GGA-PBE gives Sc6AlIn3N10 (Amm2) a directional harmonic mean hole mass ⟨1/m_h*⟩⁻¹ of 0.551 mₑ and an excess enthalpy over a mechanical mixture of I4/mmm Sc3In2N5 and I4/mmm Sc3Al2N5 of 11.78 meV atom⁻¹. r²SCAN+D3(BJ) predicts that a 2D form of WMoS2Te2 (Cm) (1 layer) has a directional harmonic mean hole mass ⟨1/m_h*⟩⁻¹ of 3.765 mₑ. r²SCAN+D3(BJ) gives Al5GaAs4Sb2 (Cm) (remark: doubtful) a directional harmonic mean hole mass ⟨1/m_h*⟩⁻¹ of 0.223 mₑ. LDA gives a sheet of In2SeS (P3m1) (1 layer) a directional harmonic mean hole mass ⟨1/m_h*⟩⁻¹ of 3.890 mₑ. PW91 predicts that Sc2PdPtSb2 (P-4m2) (remark: doubtful: the gap is so narrow that the bands may be inverted) has a directional harmonic mean hole mass ⟨1/m_h*⟩⁻¹ of 0.256 mₑ. LDA gives WMo3TeS4Se3 (Pm) a directional harmonic mean hole mass ⟨1/m_h*⟩⁻¹ of 0.998 mₑ. GGA-PBE predicts that Li4Cd2SnGeS8 (Pm) has a directional harmonic mean hole mass ⟨1/m_h*⟩⁻¹ of 0.786 mₑ. GGA-PBEsol gives LiMgF3 (Cmcm) a directional harmonic mean hole mass ⟨1/m_h*⟩⁻¹ of 2.143 mₑ and an ω_max(Γ) of the simulation cell of 525.9 cm⁻¹. GGA-PBEsol predicts that LiBiHfTiO6 (R3) has a directional harmonic mean hole mass ⟨1/m_h*⟩⁻¹ of 2.170 mₑ. GGA-PBEsol gives Mg2SiGeP4 (I-4) a directional harmonic mean hole mass ⟨1/m_h*⟩⁻¹ of 0.335 mₑ, a Voigt–Reuss–Hill shear modulus of 31.10 GPa, a Young's modulus (Voigt–Reuss–Hill average) of 81.58 GPa, an ω_max(Γ) of the simulation cell of 468.8 cm⁻¹, an excess enthalpy over a mechanical mixture of I-42d MgSiP2 and I-42d MgGeP2 of -0.447 meV atom⁻¹ and a Voigt-Reuss-Hill Poisson ratio ν_VRH of 0.312. r²SCAN+rVV10 predicts that GaAl3B2AsP5 (Cm) has a directional harmonic mean hole mass ⟨1/m_h*⟩⁻¹ of 0.331 mₑ. GGA-PBE predicts that LiSrB3S6 (Cc) (remark: doubtful) has a directional harmonic mean hole mass ⟨1/m_h*⟩⁻¹ of 1.620 mₑ. GGA-PBEsol gives Sn2Ge2S3Te (Pm) a directional harmonic mean hole mass ⟨1/m_h*⟩⁻¹ of 0.992 mₑ. PBEsol+D3(BJ) gives half-Heusler LiZnSb a directional harmonic mean hole mass ⟨1/m_h*⟩⁻¹ of 0.124 mₑ. optB88-vdW predicts that Ba2CaPbTi4O12 (I4mm) (remark: doubtful) has a directional harmonic mean hole mass ⟨1/m_h*⟩⁻¹ of 1.628 mₑ. revPBE+D3(BJ) gives Ca12Bi2PSb3O3 (Fmm2) a directional harmonic mean hole mass ⟨1/m_h*⟩⁻¹ of 0.251 mₑ and an excess enthalpy over a mechanical mixture of I4mm Ca4BiSbO and I4mm Ca4PSbO of 5.406 meV atom⁻¹. r²SCAN predicts that Al2In2AsSb3 (Amm2) (remark: doubtful: the gap is so narrow that the bands may be inverted) has a directional harmonic mean hole mass ⟨1/m_h*⟩⁻¹ of 0.105 mₑ. PBE+D3(BJ) predicts that a 2D form of GaTeCl (Pnnm) (2 layers) has a directional harmonic mean hole mass ⟨1/m_h*⟩⁻¹ of 0.285 mₑ. GGA-PBE gives BaCaCu4O4 (I-4m2) (remark: doubtful) a directional harmonic mean hole mass ⟨1/m_h*⟩⁻¹ of 4.318 mₑ. PBE+D3(BJ) predicts that a 2D form of InGa2Se2S (Cm) (1 layer) has a directional harmonic mean hole mass ⟨1/m_h*⟩⁻¹ of 2.556 mₑ. LAK predicts that a 2D form of SnSSe (P3m1) (1 layer) has a directional harmonic mean hole mass ⟨1/m_h*⟩⁻¹ of 0.402 mₑ. rev-vdW-DF2 predicts that Sc2Ge2S5 (P-3m1) has a directional harmonic mean hole mass ⟨1/m_h*⟩⁻¹ of 0.553 mₑ. LDA gives YScInGaN4 (P2/m) (remark: doubtful) a directional harmonic mean hole mass ⟨1/m_h*⟩⁻¹ of 0.663 mₑ. r²SCAN gives Mg2Zn2SnSiO8 (Imm2) (remark: doubtful: two programs disagree under PBEsol) a directional harmonic mean hole mass ⟨1/m_h*⟩⁻¹ of 1.393 mₑ.